Computed values

Task: estimate the PBEsol result for Sn_i in A-type La2O3 (lowest-energy state along the hop path) (remark: not checked against measurements).
Answer: relaxation volume in charge state 0 38.3 Å3

Q: What does RPBE at r2SCAN's lattice give for the (V_Ga–H_i) defect complex in zinc-blende GaP (charge 0, C3v symmetry, local vibrational mode: the highest of 2, mainly a stretch of P-H)?
A: The harmonic vibrational frequency (64-site supercell, single k-point) is 2272 cm-1.